Calculated properties

Task: estimate the r2SCAN result for a neutral Ag antisite on the Zr site in Ag3S4Zr [No. 215] (32-atom simulation cell, with respect to the elemental phases).
Answer: ΔE_f 7.1 eV

Task: estimate the rVV10 result for a sheet of alpha-zirconium nitride chloride (N = 2 layers).
Answer: average electron effective mass 0.37 m_e

Task: estimate the HSE06 result for Ge substituting for P in Zn2Sn2PAs3 [C2] (1 in 4).
Answer: calculated largest gap near E_F 0.543 eV and calculated energy separation between the highest filled and lowest empty states 0.000 eV

Q: What does HISS give for a (11-20)-oriented GaGeY surface [No. 156] (thickness t = 4.1 Å)?
A: The average DOS within approximately ±0.2 eV of the Fermi level is 0.405 states/eV per atom.